First-principles data

1. Ag2ZnSiSe4 (I-4): r2SCAN+rVV10 energy of formation -0.4 eV/atom
2. Mg3TeSe2 (Cmc21): r2SCAN+rVV10 energy of formation -1.3 eV/atom
3. tetragonal SnGa4Sb2Se (I-42m): HSE06+D3 energy of formation -0.2 eV/atom
4. tetragonal Nb2Ti2SrO6 (P4/mmm): r2SCAN+U energy of formation -2.9 eV/atom
5. triclinic Cd2Au3Ag6 (P-1): r2SCAN energy of formation -0.1 eV/atom
6. rhombohedral PtSe (R-3m): r2SCAN+rVV10 energy of formation -0.3 eV/atom
7. cubic yttrium ruthenate (Fd-3m): r2SCAN+U energy of formation -2.5 eV/atom
8. cubic Mo3Ta (Fm-3m): r2SCAN energy of formation -0.1 eV/atom